Calculated properties

compound & space group & method & remark & formation energy [eV atom⁻¹] & measured \\
\hline
MgZn$_2$V$_2$O$_8$ & C2/m & r2SCAN+D3(BJ)-ATM & - & -2.37 & - \\
Fe3C-type Pt$_3$Si & - & PET-OMAD-S (machine-learned potential) & - & -0.54 & Pt3Si (phase not stated): formation enthalpy -211 kJ/mol, or -0.546 eV/atom (298 K) \\
Cd$_3$Zn$_3$S$_4$Se$_2$ & Cm & r2SCAN+rVV10 & - & -0.86 & - \\
LaIr$_2$B$_2$C & I4/mmm & r²SCAN & - & -0.66 & - \\
BaCa$_2$Zn$_{11}$ & Immm & SevenNet-0 (machine-learned potential) & - & -0.25 & - \\
Ba$_3$Al$_2$GeSi & Imm2 & PET-MAD-S 1.6 (machine-learned potential) & - & -0.54 & - \\
In2SeS & P63mc & rVV10 & - & -0.54 & - \\
Ge$_4$N$_4$SO & Cm & SevenNet-0 (machine-learned potential) & - & -0.36 & - \\
Pd$_2$Ge$_2$S$_4$TeSe & Cm & LDA & doubtful: it includes the strain energy of another functional's geometry & -0.35 & - \\
Be$_2$Sn$_2$PAs$_3$ & C2 & HSE06 & - & -0.27 & - \\
chalcopyrite copper gallium telluride & - & WC & doubtful: it includes the strain energy of another functional's geometry & -0.25 & formation enthalpy -168.2 kJ/mol, or -0.4358 eV/atom \\
Ta5Mn4Rh & P4/mmm & HSE06 & doubtful: it includes the strain energy of another functional's geometry & 0.21 & - \\
Y9Al3S2O & P-3m1 & r²SCAN & - & -1.10 & - \\
Cu$_2$ZrSTe$_2$ & C2/m & LDA & doubtful: it includes the strain energy of another functional's geometry & -0.65 & - \\
MnAl (manganese aluminum) & I4$_1$/amd & AM05 & doubtful: it includes the strain energy of another functional's geometry & -0.15 & MnAl (phase not stated): formation enthalpy -43.4 kJ/mol \\
Cs3K3H4F2 & C2 & PET-MAD-S 1.6 (machine-learned potential) & - & -1.13 & - \\
HfZrCTe & P-3m1 & MS1 & doubtful: it includes the strain energy of another functional's geometry & -0.93 & - \\
FeNi$_3$B$_2$ & C2 & r²SCAN & doubtful & -0.25 & - \\
Ta$_3$W$_2$Mo$_2$ & P-1 & rev-vdW-DF2 & doubtful: it includes the strain energy of another functional's geometry & -0.09 & - \\
K$_2$MnI$_3$Cl$_3$ & Fmm2 & GGA-PBEsol & - & -1.21 & - \\
Sr$_4$ZnIn$_3$ & P4/mmm & r²SCAN & - & -0.44 & - \\
BaGaAlSeS3 & Aem2 & r²SCAN & - & -1.52 & - \\
Li2TiF6 & P-31m & MS0 & - & -3.32 & - \\
Cs$_2$NbCl$_4$Br$_2$ & I4/mmm & vdW-DF-cx & - & -2.09 & - \\